{"compound": "DyWB4", "space_group": "#55", "method": "a search for surface states (r2SCAN)", "remark": "may differ on a face or cut of like energy; 4f levels left out", "calculated portion of the bandgap spanned by surface states [eV]": 0.26}
{"compound": "α-silver antimony sulfide", "space_group": "#15", "system": "face: (0 0 1)", "method": "a search for surface states (r2SCAN+rVV10)", "calculated portion of the bandgap spanned by surface states [eV]": 0.19, "calculated in-gap extent of occupied surface states above the bulk VBM [eV]": 0.07, "calculated in-gap extent of unoccupied surface states below the bulk CBM [eV]": 0.13}